Simulation summary

Ga₃O₆Sc (Cm), +1% biaxial strain in the (001) plane
functional: GGA-PBEsol
E_strain: 1.116 meV atom⁻¹
average of the two in-plane principal stresses (tension taken as positive): 1.926 GPa

AgCuO₆Ta₂ (R32), +1% uniaxial strain along [0001], other dimensions held
functional: GGA-PBEsol
E_strain: 0.819 meV atom⁻¹
uniaxial stress (tension positive): 2.796 GPa

Cd₂S₄SeZn₃ (R3m), -3.6% biaxial strain in the (0001) plane, other dimensions held
functional: PET-OMat-S (machine-learned potential)
E_strain: 26.19 meV atom⁻¹
average of the two in-plane principal stresses (tension taken as positive): -5.449 GPa

SSeSn (P6₃mc), -1.5% biaxial strain in the (0001) plane
functional: PBE+D3
E_strain: 4.676 meV atom⁻¹
average of the two in-plane principal stresses (tension taken as positive): -2.029 GPa

PbSi₃Sn₆ (Cm), -4.5% uniaxial strain along [100]
functional: SevenNet-l3i5 (machine-learned potential)
E_strain: 9.305 meV atom⁻¹
uniaxial stress (tension positive): -2.012 GPa

ZrTiSn2S8, sheet, +3% biaxial strain in its plane
functional: GGA-PBEsol
E_strain: 15.01 meV atom⁻¹
mean in-plane stress (σ_xx + σ_yy)/2 (negative in compression): 2.188 N/m

hexagonal-diamond Ge, +1.2% shear strain between [11-20] and [0001]
functional: PET-MAD-S 1.6 (machine-learned potential)
E_strain: 0.348 meV atom⁻¹
shearing stress: 0.385 GPa

AsBGaN (P6̄m2), -1% uniaxial strain along [11-20]
functional: PET-OMAD-S+D3(BJ) (machine-learned potential)
E_strain: 1.413 meV atom⁻¹
uniaxial stress (tension positive): -3.100 GPa

HfN₂W (P6̄), -2.25% biaxial strain in the (0001) plane
functional: PET-OMat-S (machine-learned potential)
E_strain: 22.68 meV atom⁻¹
average of the two in-plane principal stresses (tension taken as positive): -14.12 GPa

alpha-quartz O₂Si (P3₁21), -2.4% biaxial strain in the (0001) plane
functional: Tersoff (force field)
E_strain: 5.376 meV atom⁻¹
average of the two in-plane principal stresses (tension taken as positive): -2.616 GPa

C₆Si₅Sn (P3m1), +1.5% uniaxial strain along [0001]
functional: MACE-MPA-0 (machine-learned potential)
E_strain: 3.309 meV atom⁻¹
uniaxial stress (tension positive): 6.129 GPa

ZrHf2TiS8 (C222), +3% uniaxial strain along [001]
functional: DFT-LDA
E_strain: 5.455 meV atom⁻¹
uniaxial stress (tension positive): 2.866 GPa